orthorhombic RbKAuP (space group Ama2, No. 40), neutral rubidium on the gold site, calculated in a cell of 32 atoms / DFT-HSE06 / calculated largest spacing between adjacent energy levels near the Fermi level: 1.327 eV / calculated occupied-unoccupied gap: 1.327 eV
rhombohedral ordered HgSe0.5Te0.5 (space group R3m, No. 160), lithium substituting for mercury (site 1 of 8), x_Li = 12.5% / DFT-r2SCAN / unit cell dimension a: 4.471 angstrom / c-axis lattice parameter: 87.78 angstrom / avg. dopant–NN distance (4 neighbors): 2.616 angstrom / volume change per atom: -2.475 %
tetragonal CsAgCl2(001) surface, thickness t = 9.7 Å / DFT-HSE06 / IP: 6.04 eV
orthorhombic CaPdIn2 (space group Cmcm, No. 63) / DFT-r2SCAN / average DOS within approximately ±0.2 eV of the Fermi level: 0.386 states/eV per atom
CaLaAlS4 (space group P21/m) / DFT-HSE06 / atomic volume: 23.5 A^3/atom
Nb4AlC3 MAX phase / SCAN / average DOS within approximately ±0.4 eV of the Fermi level: 0.314 states/eV per atom
rhombohedral V2Mo2Al3 (space group R-3m, No. 166) / DFT-PBEsol / bulk modulus K: 182 GPa
orthorhombic LuPd2Si(100) surface (space group Pnma, No. 62), thickness t = 7.1 Å / DFT-PBEsol / average DOS within approximately ±0.2 eV of the Fermi level: 0.749 states/eV per atom
tetragonal Ti2NbSb(110) surface (space group P4/mmm, No. 123), thickness t = 4.9 Å / DFT-PBEsol / average DOS within approximately ±0.2 eV of the Fermi level: 1.131 states/eV per atom
hexagonal Ru3Ge (space group P6_3/mmc, No. 194) / DFT-r2SCAN / elastic modulus C44: 5.85 GPa / Poisson's ratio from the Hill-averaged bulk and shear moduli: 0.466
LiRuO3 (space group R-3c), (11-20) surface, 10.1 Å film / DFT-r2SCAN / average DOS within approximately ±0.2 eV of the Fermi level: 0.357 states/eV per atom
Cu2ZnSiS3Te (space group Cm), (010) surface, 11.3 Å film / TM / electron affinity (EA): 3.88 eV
Ge3SiC4 (space group Pm), neutral C vacancy (site 1 of 4), 32-atom cell, from the pure elements / SOGGA (remark: doubtful: it includes the strain energy of another functional's geometry) / formation enthalpy: -0.70 eV
orthorhombic RuN2 (space group Pnnm, No. 58), molybdenum substituting for ruthenium, substituted fraction x = 1/8 / DFT-r2SCAN / substitution energy: -0.59 eV
monoclinic Sc5InN6 (space group P2/m, No. 10), tin substituting for scandium (site 3 of 3), substituted fraction x = 1/10 / DFT-r2SCAN / unit cell dimension a: 5.568 angstrom / lattice parameter b: 3.215 angstrom / c-axis lattice parameter: 7.852 angstrom / avg. dopant–NN distance (6 neighbors): 2.242 angstrom / volume change per atom: 0.324 %
SrCaMg4O6 (space group C2) / rigid-ion Morse (force field) / atomic volume: 11.6 A^3/atom